freestanding (010)-oriented monoclinic ZrO2 (P21/c) thin film with a thickness of 6 cation layers, each surface carrying 1 added NH3 per 27 Å²
functional: r2SCAN+rVV10
remark: not checked against measurements; rough
singlet-to-triplet excitation energy: 4.3 eV